First-principles data

the aqueous cleavage of the Si-O bond of Si(OH)-O at a bridgehead of the cage Si(OSiH2O)3SiH (a cluster model of SiO2) by HF, 3 further explicit waters, etchant at 1 mol/L, associative path by PBE0-D3(BJ)/SMD//B3LYP-D4 (remark: this method missed its lab check) -> Δ‡G at 25 °C (greatest increase from the reactants or any preceding local minimum) 61.9 kJ mol⁻¹, log10(k_Eyring/s⁻¹) per bond at 25 °C with 1 mol/L etchant 2.0
the reaction Ni(tmeda)Cl2* + Al(C2H5)2* → Ni(tmeda)Cl* + Al(C2H5)2Cl* on Al/Ni-terminated NiAl(110), tmeda: tetramethylethylenediamine by r2SCAN+rVV10//rev-vdW-DF2 (remark: the same calculation in rev-vdW-DF2 missed its lab check; further bonds break past the saddle) -> activation barrier with respect to the separately adsorbed reactants 0.28 eV
bare molybdenum(110), reaction Mo(NtBu)2(NMe2)2 → Mo(NtBu)2(NMe2)* + NMe2* (Mo(NtBu)2(NMe2)2 = bis(tert-butylimido)bis(dimethylamido)molybdenum) at a full inhibitor layer of (dimethylamino)trimethylsilane (bound by SiMe3(NMe2) → SiC5H14N* + ½ H2; 2.0 per nm²), cell footprint 1.54 nm², gas pressure set to 10 Pa by transition-state theory on optB88-vdW//r2SCAN+rVV10 (remark: not checked against measurements; the inhibitors move aside, over an unknown barrier; with estimated vibrations) -> log k (base 10, k in s⁻¹) for the surface reaction from the adsorbed state at 250 °C -10.1
hydroxylated (111) surface of bixbyite-type Y2O3 with a bridging OH coverage of 3.1 nm⁻², C atom (in C6H6N; bonded to H and 2 C; C-C 1.39 to 1.40 Å) of the adsorbed product of the step OH* + aniline → NHPh* + H2O, coverage 0.52 × 10¹⁴ cm⁻² by r2SCAN ΔSCF on r2SCAN+rVV10 geometries (remark: not checked against measurements; the product may have lower forms) -> core-level C 1s binding-energy shift (relative to C bonded to H and 2 C in gaseous aniline, 1.39 and 1.40 Å from its heavy neighbours) -1.48 eV, initial-state part of the C 1s shift (relative to C bonded to H and 2 C in gaseous aniline, 1.39 and 1.40 Å from its heavy neighbours) -0.22 eV, final-state (screening) part of the C 1s shift (relative to C bonded to H and 2 C in gaseous aniline, 1.39 and 1.40 Å from its heavy neighbours) -1.26 eV
adsorbed AlBrI3 on Al-terminated Al3Ta(110) by optB88-vdW//rev-vdW-DF2 (remark: the same calculation in rev-vdW-DF2 missed its lab check; a bond is so stretched that an adsorbate may be little more than its pieces; some starts fell apart, so it may be short-lived) -> E_form using solid Al and HBr, HI and H2 gases as references -6.74 eV
gas-phase dissociative ionization e⁻ + MoO2(NMe2)2 → MoO(NMe2)2⁺ + O + 2 e⁻ by ωB97M-V//ωB97X-D3(BJ) (remark: not checked against measurements) -> reaction threshold energy from thermochemistry at 0 K 12.82 eV
bare W(110), ordered monolayer of the carboxylic acid C11H5F17O2 (R-COOH → RCOO* + ½ H2, R = 1H,1H,2H,2H-perfluorodecyl), 2.36 molecules per nm², 1 per cell by rev-vdW-DF2 (remark: this kind of calculation missed its lab check; such changes were mostly too negative) -> ΔΦ -1.37 eV
indium aluminum arsenide In3AlAs4 (P-43m), boron-on-arsenic substitution, alloy with ordered site occupancies by HSE06 -> dNN(B–Al) at q = -1 2.12 Å, B off-site displacement, q = -1 0.10 Å, dNN(B–Al) at q = -2 2.10 Å, B off-site displacement, q = -2 0.04 Å
Ge dangling bond (backed by two Si and one Ge) with added F near the interface of SiO2 on relaxed Si0.25Ge0.75(001), 0.9 Å deep in Si0.25Ge0.75, measured from interface 1 by HSE06 (remark: one site in one model; the site was built around H, so may be tight; a lower structure may be missing; not checked against measurements) -> binding energy (positive if bound) relative to interstitial F 8.6 Å into the Si0.25Ge0.75 (Fermi level at the VBM of Si0.25Ge0.75) 2.36 eV, binding energy (positive if bound) relative to interstitial F 8.6 Å into the Si0.25Ge0.75 (Fermi level at mid-gap of Si0.25Ge0.75) 1.98 eV, binding energy (positive if bound) relative to interstitial F 8.6 Å into the Si0.25Ge0.75 (Fermi level at the CBM of Si0.25Ge0.75) 1.14 eV
α-Al2O3, tin-on-aluminum substitution, charge 0, spin 1/2, about C3 symmetry, nucleus: O with 3 Al at 1.85 to 1.97 Å and 1 Sn at 2.21 Å, 2.21 Å from the atom with the most spin, mean of 3 alike by r2SCAN on HSE06 geometries (remark: this charge is never the stable one) -> ¹⁷O nuclear quadrupole coupling e²Qq/h 2.13 MHz, N↑ − N↓ in the atom's Voronoi cell 0.033 electrons
α-cristobalite SiO2(101) with 4.9 single silanols per nm², Ga atom (in C2H8GaHfO3; bonded to 2 O and 2 C) of the adsorbed product of the step Hf-O-H* + GaMe3 → Hf-O-GaMe2* + CH4 (earlier: HfCl4 binds at O-H and loses Cl as HCl, then H2O replaces the grafted group's Cl with OH, releasing HCl (three times)), coverage 0.61 per nm² by r2SCAN+rVV10 (remark: the product may have lower forms) -> shortest Ga–O bond 1.91 Å, longest Ga–O bond length 2.12 Å, interatomic distance between bonded Ga and C atoms 1.95 Å, Δz above the uppermost heavy atom of the adsorbate-free surface 2.8 Å
an O vacancy near the interface of amorphous La2O3 on amorphous SiO2, 0.3 Å into the amorphous SiO2 from interface 1, total charge +1, reaction: H in the O vacancy → the vacancy + H on a nearby anion by HISS (remark: one path at one site in one model; not checked against measurements) -> forward reaction barrier 2.11 eV, Ea,rev 0.20 eV, ΔE_rxn 1.91 eV